Computed values

| Formula | Case | Theory | Remark | Core-level Ga 2p3/2 binding-energy shift (relative to the substrate's own line) [eV] |
|---|---|---|---|---|
| InGaZnO4 (amorphous, 6.9 surface OH per nm²) | surface Ga atom (bonded to 3 O, and to C of the adsorbate; 1.9 Å below the adsorbate-free surface's top heavy atom) beside reacted AlMe3 (split into C2H6Al (on O) and CH3 (on Ga)), surface concentration Γ = 0.86 nm⁻² | PBEsol ΔSCF on r2SCAN+rVV10 geometries | its lab check passed, but had no case like this; one small patch, and a learned potential made the glass; the surface is metastable, as it has a lower form; other products may be lower | -0.05 |